Simulation summary

Q: What does r2SCAN+rVV10 give for the reaction Zr-O + H2O → Zr-OH + H-O of one molecule with one Zr-O bond in Zr₂Al₂O₇ (amorphous) (one representative bond, d(Zr–O) = 2.06 Å, forming ∠Zr–O–Zr = 111° and 121°, attacked Zr bound to 8 O, leaving O to 3 Zr) (remark: barely checked against measurements; a learned potential made the glass; other bonds change too; probably about 0.2 eV too low, to judge by coupled cluster on molecules; the search is unsure in glasses with a metal; the highest of 2 saddles; the attacked bond doesn't fully break; a higher saddle may lie on the way)?
A: The reaction barrier measured from the free molecule and the empty glass is 1.90 eV.

Task: estimate the r2SCAN+rVV10 result for the etch step (*Si)3Si• + Cl2(g) → (*Si)3SiCl + Cl(g) (the dangling bond taking Cl from Cl2) on Si(111) with a single hydrogen atom chemisorbed on each first-layer silicon atom (periodic slab with a lateral area of 1.15 nm²) (remark: this method missed its lab check on barriers; no saddle was found; other bonds change too; semilocal DFT tends to lower or remove radicals' barriers; the barrier from the intact adsorbed state is unknown).
Answer: overall activation energy (maximum energy rise from any state to any later state, desorption included) 1.54 eV

Q: What does r2SCAN with HSE06 band edges give for an Ir_Si center in beta-carborundum (remark: spin-orbit coupling matters here, and is left out; less sure for a partly filled d or f shell; a charge may not be stable)?
A: The charge-state transition level (+2/+1) referenced to the VBM is 0.01 eV and the charge-state transition level (+2/+1) under the CBM is 2.21 eV.

Task: estimate the transition-state theory on r2SCAN+rVV10 result for the reaction C2H5O* → C2H4 + O* + H* at a full inhibitor layer of ethanol (bound by EtOH + OH* → C2H5O* + H2O; 4.5 per nm²) on hydroxylated m-ZrO₂(1̄11) slab carrying 4.5 bridging OH per nm² (lateral cell area: 1.33 nm²) (remark: this method missed its lab check on layers' densities and losses).
Answer: base-10 logarithm of the per-site net rate in s⁻¹ at 150 °C, assuming no competing reactions -6.8, base-10 logarithm of the per-site net rate in s⁻¹ at 250 °C, assuming no competing reactions -3.0, base-10 logarithm of the per-site net rate in s⁻¹ at 350 °C, assuming no competing reactions -0.5 and base-10 logarithm of the per-site net rate in s⁻¹ at 450 °C, assuming no competing reactions 1.4

Q: What does r2SCAN ΔSCF on r2SCAN+rVV10 geometries give for a surface Si atom (bonded to 4 N; 1.6 Å below the surface's top heavy atom; one of 9 alike) of clean β-Si₃N₄(0001) surface (remark: its lab check passed, but had no case like this; the surface is metastable, as it has a lower form)?
A: The silicon 2p3/2 ionisation energy referred to the vacuum level and calibrated against one measured line is 106.64 eV.

Task: estimate the transition-state theory on HSE06-D3(BJ)//r2SCAN+rVV10 (no better than guessing on published processes) result for the initial uptake of tricarbonyl(trimethylenemethane)ruthenium after the inhibitor butylphosphonic acid (100 Pa; a layer with a one-molecule gap in each cell wherever it stays) on Si(100)-(2×1):H with one H per dimer atom versus amorphous SiO₂ with 4.1 OH nm⁻² (precursor partial pressure 10 Pa) (remark: r2SCAN+rVV10 missed its lab check on sticking probabilities; first steps on ideal surfaces, not a film's selectivity; one patch of a glass that a learned potential made; the reference surface relaxed to a lower form; the slab has a lower form; this approach missed its lab check on selectivity; uptake on H-terminated Si is rough; uptake on SiO2 may be too high).
Answer: decadic logarithm of the rate of uptake on H-terminated Si normalised to that on SiO₂ (150 °C) 1.8, decadic logarithm of the rate of uptake on H-terminated Si normalised to that on SiO₂ (250 °C) 2.0 and decadic logarithm of the rate of uptake on H-terminated Si normalised to that on SiO₂ (350 °C) 2.0

Task: estimate the LC-ωPBE result for near-interface Ge dangling bond (back bonds: 2 Ge, 1 O) in GeO₂ on Ge(001) (0.9 Å into the Ge from interface 1, total charge 0, reaction: Ge• + H2O → Ge-OH + H) (remark: one path at one site in one model; the released atom ends up bonded, not free; an end point may not be fully relaxed; more than one step, with one saddle converged; the path dips below its start; not checked against measurements).
Answer: forward reaction barrier 1.82 eV

Task: estimate the transition-state theory on ωB97M-V//r2SCAN+rVV10 result for the etch step (*CH2)2(*O)SiF + HF(g) + H2O(g) → (*CH2)(*O)SiF2 + *CH3 + H2O(g) (HF breaking the Si-C back bond, with H2O as the proton's relay; CH2 in place of two of the site's O neighbours) on α-cristobalite SiO₂(101) with 4.9 Q3 silanols per nm² (lateral cell area of 1.63 nm²) (remark: r2SCAN+rVV10 missed its lab check on barriers).
Answer: log10 of the unimolecular rate constant in s⁻¹ at 25 °C, adsorbed state to transition state -24.8, log10 of the unimolecular rate constant in s⁻¹ at 250 °C, adsorbed state to transition state -9.0 and log10 of the unimolecular rate constant in s⁻¹ at 600 °C, adsorbed state to transition state -0.6

Task: estimate the RPBE//r2SCAN+rVV10 result for the reaction SiHCl3(g) + H* → SiHCl2* + HCl(g) (exchange with a surface group; the two bonds swap partners) at a surface Ge atom next to Si on hydrogen-terminated Si(001)-2×1 surface (2.36 nm² slab cell) (remark: not checked against measurements).
Answer: E_a (relative to the adsorbed state) 2.21 eV, transition-state energy relative to the separated reactants 2.45 eV, reverse activation energy from the adsorbed products 1.31 eV and overall activation energy, largest rise from any state to a later one, with desorption included 2.45 eV

Task: estimate the RPBE on rescaled rev-vdW-DF2 geometries result for a layer of atomic H on the Co/Si-terminated CoSi(100) surface (H areal density 10.3 atoms nm⁻²) (remark: the same calculation in rev-vdW-DF2 missed its lab check on pure metals; the clean slab may be magnetic; metastable, as a structure with two adatoms bonded lies lower).
Answer: mean adsorption energy per H atom (H taken from gaseous ½ H2, negative if exothermic) -0.11 eV

Q: What does scalar-relativistic LDA give for the Sc–Cs pair (neutral atoms, isolated) (lowest-energy state found, zero impact parameter, as a function of c.m. collision energy) (remark: not checked against measurements)?
A: The distance of closest approach r_0 at E = 1000 eV is 0.611 Å and the distance of closest approach r_0 at E = 3000 eV is 0.4256 Å.

Task: estimate the dielectric-dependent range-separated hybrid r2SCAN result for 1T-SnS₂ (monolayer, free-standing), defect: Na adatom (remark: a shallow level, mostly set by the cell's size; depends on the cell's size; such values missed their lab check).
Answer: charge-state transition level (+1/0) referenced to the VBM 2.70 eV, charge-state transition level (+1/0) under the CBM 0.88 eV and vacuum-referenced (+1/0) charge transition level -5.33 eV

Task: estimate the ωB97M-V/SMD//B3LYP-D4 with no outer waters result for the aqueous conversion of [FeCl5(H2O)]²⁻ (octahedral, sextet) to [FeCl5]²⁻ (trigonal bipyramidal, sextet) (equation balanced using liquid H2O) (remark: not checked against measurements).
Answer: ΔG°(25 °C) -12.2 kJ/mol

Q: What does PBE0-D3(BJ) give for the gas-phase reaction Si(CH3)3(N(C(CH3)(NCH(CH3)2))(CH(CH3)2)) → Si(CH3)3(N(C(CH3)(NH))(CH(CH3)2)) + CH3CHCH2 (remark: the same calculation in ωB97M-V missed its lab check on main-group barriers)?
A: The enthalpy of activation at 298 K for a single step is 260.9 kJ/mol and the activation entropy at 298 K and 1 bar (one step) is -3 J/(mol K).

Task: estimate the HSE06 ΔSCF result for a Si atom (bonded to 2 O at 1.62 to 1.65 Å and 2 Si at 2.39 to 2.40 Å; 0.3 Å into the Si0.75Ge0.25 from the Si0.75Ge0.25/SiO2 interface at the channel's lower face) in a stack of HfO2/SiO2 on Si0.75Ge0.25(001) strained to Si (remark: atoms' shifts narrowly missed their lab check; one small model of the interface; the alloy is an ordered stand-in; the frozen core made Si's shifts 12% too large in test molecules).
Answer: Si 2p XPS peak shift toward higher binding energy from the average position inside the Si₀.₇₅Ge₀.₂₅ 1.84 eV

Task: estimate the r2SCAN + Landauer transport result for Cu substituting for Sc at the Σ5 (210)[001] symmetric tilt grain boundary in L12 Al3Sc (2.68 solute atoms per nm²) (remark: this method missed its lab check on pure metals' clean boundaries; may not be converged).
Answer: additional specific resistance due to the solute 0.7 fΩ m², ASR (area-specific resistance) 2.24 fΩ m², mean reflection coefficient for electrons 56.3 % and Landauer conductance per unit area 0.2518 ×10¹⁵ S/m²

Task: estimate the LAK on r2SCAN geometries result for an O atom (neighbours Ga at 1.84 Å (which has 3 O), In at 2.13 Å (5 O), In at 2.41 Å (6 O); 3.22 Å from the defect) at an O vacancy (charge +1; the missing O was bonded to 2 In, 1 Ga and 1 Zn; nearest metals Ga at 1.9 Å, In at 2.4 Å, In at 2.5 Å, Zn at 2.5 Å and In at 3.6 Å) in a-In–Ga–Zn–O with cation ratio In:Ga:Zn = 3:1:1 (remark: not checked against measurements; a learned potential made the glass; it may ionize in a larger cell; this form is never the stable one in HSE06).
Answer: isotropic ¹⁷O hyperfine constant a_iso -61.7 MHz, ¹⁷O hyperfine principal value (smallest in magnitude) -56.3 MHz, intermediate-magnitude principal component of the oxygen-17 hyperfine interaction -56.5 MHz and largest-magnitude principal component of the oxygen-17 hyperfine interaction -72.3 MHz

Q: What does ωB97M-V//ωB97X-D3(BJ) give for the gas-phase dissociative ionization e⁻ + SiMe3(OMe) → SiMe3 + OCH3⁺ (rearranged) + 2 e⁻ (remark: not checked against measurements)?
A: The thermochemical threshold E_th(0 K) is 12.25 eV.

Q: What does GGA-PBEsol give for polar orthorhombic ZrO₂ (space group Pca2_1) with 12.5% of the cations replaced by La and 12.5% by Ta (fully relaxed, single Zr₂₄La₄Ta₄O₆₄ SQS) (remark: not checked against measurements; the polar phase is strongly distorted)?
A: The mean electronic dielectric constant is 5.46.

Task: estimate the HSE06 on r2SCAN geometries result for InAs (F-43m) with Si on 3.12% of the As sites (5.6×10²⁰ cm⁻³) (periodic array of neutral dopants, at the undoped r2SCAN+rVV10 lattice, no spin-orbit coupling) (remark: this method missed its lab check).
Answer: calculated change in the gap between the host-like VBM and CBM on doping -0.013 eV

Q: What does HISS give for hydrogen interstitial in low-density a-InGaZnO₄ with a density of 5.24 g cm⁻³ (168-atom model no. 8, E_F = E_CBM, chemical potential from ½H₂) (remark: a learned potential made the glass; the activation energy is too high, to judge by measurements)?
A: The combined formation (lowest) and long-range migration energy, E_f + E_b, in the +1 charge state is 1.10 eV.

Q: What does rev-vdW-DF2 give for Al(CH₂CHCH₂)Cl* on Al/Co-terminated CoAl(110)?
A: The q_Bader(ads) is 0.24 e, the ΔΦ upon adsorption (1 adsorbate per 0.91 nm²) is -0.12 eV and the top harmonic vibrational frequency of the adsorbed species is 3050 cm-1.

Task: estimate the r2SCAN-D4//ωB97X-D3(BJ) result for the gas-phase dissociative ionization e⁻ + GePhCl3 → GePhCl2⁺ + Cl + 2 e⁻ (remark: not checked against measurements).
Answer: thermochemical threshold E_th(0 K) 11.13 eV

Q: What does HSE06 (relaxed in HSE06) give for one added water molecule (whole or as two hydroxyls) in amorphous In-Zn oxide (In:Zn = 2:1) (at a site beside a void where it rests at charge 0 as two hydroxyls, with O bonded to Zn at 2.00 Å, In at 2.17 Å, In at 2.56 Å, and O bonded to Zn at 1.93 Å, Zn at 1.98 Å, In at 2.55 Å, Fermi level at the conduction band minimum, against water vapour) (remark: a learned potential made the glass; not checked against measurements, and a related check on crystals missed; without dispersion; one site in one model)?
A: The formation energy of the defect in the 0 charge state is -1.17 eV.

Task: estimate the scalar-relativistic r2SCAN result for an isolated pair of neutral Ne and Fe atoms (lowest electronic state found, head-on collision, by centre-of-mass energy) (remark: not checked against measurements).
Answer: distance of closest approach r_0 at E = 1 eV 1.817 Å, distance of closest approach r_0 at E = 3 eV 1.566 Å, distance of closest approach r_0 at E = 10 eV 1.316 Å, distance of closest approach r_0 at E = 30 eV 1.081 Å, distance of closest approach r_0 at E = 100 eV 0.817 Å and distance of closest approach r_0 at E = 300 eV 0.589 Å

Q: What does optB88-vdW//rev-vdW-DF2 give for the reaction H2* → 2 H* on Si-terminated CoSi2(111) precovered with 8.1 Cl per nm² (simulation cell of 1.12 nm² in the surface plane) (remark: the same calculation in rev-vdW-DF2 missed its lab check on clean surfaces' barriers; the surface itself rearranges; DFT didn't follow the whole path)?
A: The activation energy from the adsorbed reactant is 1.05 eV, the E_a,rev (from separately adsorbed products) is 1.19 eV and the transition-state energy referenced to the vapour-phase reactant is 0.99 eV.

Task: estimate the PBEsol on r2SCAN+rVV10 geometries result for a free-standing (110) film of 8 cation layers cut from monoclinic (P21/c) Hf0.5Zr0.5O2 (Hf and Zr in alternate planes, with 1 H2O taken up on each face per 38 Å² cell) (remark: the same calculation in r2SCAN+rVV10 missed its lab check).
Answer: surface formation energy (mean of both faces, relative to the crystal and free H2O at 0 K) 0.7 J/m2 and integral adsorption energy per H₂O, starting from the uncovered film (negative for exothermic uptake) -1.815 eV

Task: estimate the ωB97X-D3(BJ) result for the gas-phase reaction HfCl4 + Si(NH2)4 → Hf(NH2)Cl3 + SiCl(NH2)3 (second reactant: a molecular model of an amino group; surface modeled: silicon nitride) (remark: the pair has a much lower bound form, so the molecule may stay on the site instead).
Answer: reaction entropy ΔS_r (298 K, 1 bar) 62.8 J/(mol K) and zero-point energy difference (products minus reactants) -6.1 kJ/mol

Task: estimate the rev-vdW-DF2 result for the reaction of Ir(CH₂CHCHCH₂)* with O* forming Ir* and CH₂CHCHCH₂O* on Ir(211) (remark: the saddle is only one stage's, and another may be higher; a much lower path may exist; DFT didn't follow the whole path).
Answer: Ir–C distance in the transition state, breaking bond 2.09 Å, forming C-O bond distance at the TS 2.09 Å, TS imaginary mode frequency with a frozen slab (absolute value) 377 cm-1, net Bader charge of the adsorbate at the transition state -0.66 e and ΔZPE‡ (forward) -0.04 eV

Q: What does r2SCAN+rVV10//rev-vdW-DF2 give for the reaction Al(C2H5)(Cp)* → Al(C2H5)* + (Cp)* on Al-terminated γ-TiAl(110) (remark: this method puts whole depositions too far uphill; the slab's lower magnetic state isn't used)?
A: The ΔE_r (each adsorbed species calculated separately) is -0.17 eV.

Task: estimate the PBEsol + non-self-consistent spin-orbit coupling on rescaled r2SCAN geometries result for an unsupported (110) film with a thickness of 0.67 nm, made of wolfram (W) (space group Im3̄m, no. 229) (3 atomic planes, ordered array of 7 Cl adatoms per nm² on the upper surface, at 300 K, current flow in the [11̄1̄] direction) (remark: not checked against measurements; the adsorbed atoms are so close that they probably repel and overlap).
Answer: Sharvin conductance per unit width with E_F shifted by -0.2 eV 8.35 G₀/nm, Sharvin conductance per unit width with E_F shifted by -0.1 eV 8.11 G₀/nm, Sharvin conductance per unit width with E_F shifted by +0.1 eV 8.18 G₀/nm and Sharvin conductance per unit width with E_F shifted by +0.2 eV 8.38 G₀/nm

Task: estimate the r2SCAN-D4//ωB97X-D3(BJ) result for the gas-phase ion-pair formation e⁻ + StBu → tBu⁺ + S⁻ + e⁻ (parent molecule: tert-butanethiyl radical) (remark: not checked against measurements).
Answer: thermochemical threshold E_th(0 K) 7.46 eV